Calculated properties

## MgSiO<sub>3</sub> (amorphous), reaction Si-O + HF → Si-F + H-O of one molecule with one Si-O bond, at one 1.7 Å bond picked as typical, with the attacked Si bonded to 4 O, and the leaving O to 2 Si and 1 Mg at angles of 110° and 111° to the bond
r²SCAN+rVV10 results
remark: a learned potential made the glass; other bonds change too; rough, as the saddle's unstable mode wasn't resolved
ΔE<sub>ZPE</sub> at the TS (vs. free gas + empty glass): 0.03 eV

## W on Ga's site with added H near the interface of amorphous Al2O3 on amorphous InGaZnO4, 0.5 Å into the amorphous InGaZnO4 from interface 1
TASK results
remark: one site in one model; the glass itself may hold the carrier; the passivant doesn't stay bonded at the defect; includes a wider rearrangement of the stack; the same calculation in HSE06 missed its lab check
thermodynamic charge-state transition energy (+4/+2) measured from the valence band top of amorphous InGaZnO<sub>4</sub>: 1.99 eV

## Ruddlesden-Popper Sr3Ti2O7 with 2 Ba for Sr in 2 formula units, lowest arrangement found, stress-free, space group I4/mmm, the ideal Ruddlesden-Popper cell's axes a ≤ b, single domain at 0 K and fixed strain
DFT (LDA) results
remark: the same calculation in r2SCAN+rVV10 missed its lab check; functionals disagree over twofold along one direction
⟨ε<sub>s</sub>⟩: 107
static k-value in the a direction: 146
total (electronic + ionic) dielectric constant along b: 146
static dielectric tensor component ε<sub>cc</sub>: 28.5

## Co adatom on Ir(111)
r²SCAN+rVV10 results
nearest Ir neighbor distance at the minimum-energy binding site: 2.44 Å
height above the topmost atom of the clean surface at the most stable adsorption site: 1.86 Å
QTAIM (Bader) charge at the minimum-energy site: 0.49 e
adatom local spin magnetic moment, magnitude, by Hirshfeld analysis at the energetically most favorable site: 2.24 μB
hcp−fcc hollow-site energy difference: -0.032 eV

## two-atom system of uncharged Na and Nb in free space, lowest electronic state found, relative to the separate atoms
scalar-relativistic LDA results
remark: not checked against measurements
V(r = 1.1 Å): 54.77 eV
V(r = 1.2 Å): 36.52 eV
V(r = 1.3 Å): 23.93 eV
V(r = 1.4 Å): 15.65 eV
V(r = 1.5 Å): 10.27 eV
V(r = 1.6 Å): 6.790 eV

## N_O defect in a-In-Zn-O (In/Zn = 1/1), at an O site originally bonded to In at 2.08 Å, In at 2.12 Å, In at 2.15 Å
HSE06 (relaxed in HSE06) results
remark: a learned potential made the glass; not checked against measurements, and a related check on crystals missed; one site in one model; may include the glass's own relaxation; includes a lasting rearrangement of the glass
U_eff: 1.07 eV

## a-SiO<sub>2</sub> functionalized with OH at 4.1 groups/nm², O atom (bonded to C and Al, and to Si of the surface) of intact adsorbed AlMe2(OiPr), coverage 0.69 per nm²
r²SCAN+rVV10 results
remark: one small patch, and a learned potential made the glass; the surface is metastable, as it has a lower form; at best metastable, as a reacted form is lower
length of the O–C bond: 1.48 Å
length of the O–Al bond: 1.89 Å
O–Si(surf) bond length: 1.73 Å
Δz above the uppermost heavy atom of the adsorbate-free surface: 0.3 Å

## amorphous indium gallium zinc oxide with an atomic ratio of In:Ga:Zn = 3:1:2, O atom (bonded to 1 In, 1 Ga and 2 Zn at 1.87 to 2.30 Å), defect-free, quenched sample 1
DFT-r2SCAN results
remark: such values missed their lab check; a learned potential made the glass; the sign means little, as η is near 1
C_Q(¹⁷O): 2.81 MHz
asymmetry η<sub>Q</sub> of the quadrupole coupling tensor: 0.91

## otherwise clean GaAs(001)-c(4×4)α, reaction PH3(g) + CH3* → PH2* + CH4(g) (exchange with a surface group; the molecule's H atom bonds to the surface group's C atom, and the rest of the molecule stays on the surface) at a surface Ga atom, a neighbouring As bears H, the dimer is the middle one of its block, 1.28 nm² cell
rev-vdW-DF2//r²SCAN+rVV10 results
remark: not checked against measurements
transition-state energy relative to the adsorbed state: 1.45 eV
ΔE‡ measured from the infinitely separated reactants: 0.89 eV
reverse reaction barrier relative to the adsorbed product state: 0.97 eV

## cuprite cuprous oxide, sodium interstitial
r²SCAN with HSE06 band edges results
remark: a lower state may be missing; such peaks were too low in GaN
emission maximum assuming radiative hole capture by a center of charge 0: 1.29 eV

## α-PbO<sub>2</sub>-type TiO<sub>2</sub> with 6 Ge substituted for Ti per 8 formula units, one quasi-random cell, stress-free, space group Pc
r²SCAN+rVV10 results
remark: not checked against measurements; the α-PbO2-type cell's phonons weren't tested
smallest unit cell dimension: 4.386 Å
length of the intermediate cell axis: 4.798 Å
longest unit-cell edge: 5.348 Å
volume per f.u.: 28.13 Å3
maximum ionic displacement relative to the ideal sites: 0.11 Å

## hydrolytic cleavage of the germanium–silicon bond of the SiGe model compound GeH<sub>2</sub>(SiH<sub>3</sub>)-SiH<sub>3</sub> facilitated by aqueous NH<sub>3</sub>, 3 further explicit waters, etchant at 1 mol/L, direct path with no adduct
ωB97M-V/SMD//B3LYP-D4 results
remark: this method missed its lab check; the change with temperature is unreliable; ωB97M-V's barriers for Ge and SiGe are far above those from measured etch rates
ΔG‡ at 80 °C (maximum rise in G from the reactants or any prior minimum): 164.3 kJ mol⁻¹
decadic logarithm of the Eyring–Polanyi rate per bond in s⁻¹ at 80 °C with etchant at 1 mol dm⁻³: -11.4